DFT results

MoS8W3 [Imm2, #44]
functional: r²SCAN+D3(BJ)
remark: doubtful
electron effective mass: 0.57 m_e